First-principles data

When ScAs₃S₆ in P2₁/m, no. 11 is calculated with r²SCAN+rVV10, the avg. Bader vol. (Sc) is 10.2 Å3, the avg. Bader vol. (As) is 18.6 Å3 and the avg. Bader vol. (S) is 24.8 Å3. We ran DFT (r2SCAN) on Ca₆MgAu₂ in Immm, no. 71 and found that its avg. Bader vol. (Ca) is 20.0 Å3, its avg. Bader vol. (Mg) is 59.9 Å3 and its avg. Bader vol. (Au) is 52.9 Å3. We ran DFT (r2SCAN) on Y₆As₃P₂S in C2/m, no. 12 and found that its avg. Bader vol. (Y) is 15.3 Å3, its avg. Bader vol. (As) is 32.8 Å3, its avg. Bader vol. (P) is 31.4 Å3 and its avg. Bader vol. (S) is 28.9 Å3. We ran DFT (r2SCAN) on CrCo₂ in Cmcm, no. 63 and found that its avg. Bader vol. (Cr) is 10.0 Å3 and its avg. Bader vol. (Co) is 11.6 Å3. When La3Ni4Si2 in C2/m is calculated with DFT (r2SCAN), the avg. Bader vol. (La) is 22.7 Å3, the avg. Bader vol. (Ni) is 17.9 Å3 and the avg. Bader vol. (Si) is 18.6 Å3. When Cu₄Ag₃ in I4/mmm, no. 139 is calculated with DFT (r2SCAN), the avg. Bader vol. (Cu) is 11.8 Å3 and the avg. Bader vol. (Ag) is 16.8 Å3. We ran r²SCAN+rVV10 on Si₂H₆Se in P4₃2₁2, no. 96 and found that its avg. Bader vol. (Si) is 6.8 Å3, its avg. Bader vol. (H) is 12.8 Å3 and its avg. Bader vol. (Se) is 36.0 Å3. We ran DFT (r2SCAN) on Zr₅SiBi₃ in P6₃/mcm, no. 193 and found that its avg. Bader vol. (Zr) is 17.0 Å3, its avg. Bader vol. (Si) is 21.8 Å3 and its avg. Bader vol. (Bi) is 30.8 Å3. When K₂NiVSe₄ in Fddd, no. 70 is calculated with r²SCAN+rVV10, the avg. Bader vol. (K) is 21.9 Å3, the avg. Bader vol. (Ni) is 14.0 Å3, the avg. Bader vol. (V) is 10.8 Å3 and the avg. Bader vol. (Se) is 35.8 Å3. When K₂Yb₂BiSb in P4mm, no. 99 is calculated with r²SCAN+rVV10, the avg. Bader vol. (K) is 26.6 Å3, the avg. Bader vol. (Yb) is 21.9 Å3, the avg. Bader vol. (Bi) is 67.2 Å3 and the avg. Bader vol. (Sb) is 65.2 Å3. We ran r²SCAN+U on CaNi₂O₄ in I4₁/amd, no. 141 and found that its avg. Bader vol. (Ca) is 12.6 Å3, its avg. Bader vol. (Ni) is 8.2 Å3 and its avg. Bader vol. (O) is 12.5 Å3. We ran r²SCAN+rVV10 on Rb₄ScNp₃Te₈ in R3̄m, no. 166 and found that its avg. Bader vol. (Rb) is 29.9 Å3, its avg. Bader vol. (Sc) is 12.6 Å3, its avg. Bader vol. (Np) is 24.1 Å3 and its avg. Bader vol. (Te) is 49.6 Å3. When AlSb₃Se₆ in P2₁/m, no. 11 is calculated with r²SCAN+rVV10, the avg. Bader vol. (Al) is 7.3 Å3, the avg. Bader vol. (Sb) is 23.5 Å3 and the avg. Bader vol. (Se) is 33.3 Å3. When FrBaSb in Pnma, no. 62 is calculated with r²SCAN+rVV10, the avg. Bader vol. (Fr) is 47.9 Å3, the avg. Bader vol. (Ba) is 33.2 Å3 and the avg. Bader vol. (Sb) is 63.3 Å3. We ran DFT (r2SCAN) on Ta₆Cr₇ in R3̄m, no. 166 and found that its avg. Bader vol. (Ta) is 16.2 Å3 and its avg. Bader vol. (Cr) is 13.1 Å3. We ran DFT (r2SCAN) on Ca₅ScMg₆ in Immm, no. 71 and found that its avg. Bader vol. (Ca) is 18.1 Å3, its avg. Bader vol. (Sc) is 23.4 Å3 and its avg. Bader vol. (Mg) is 40.6 Å3.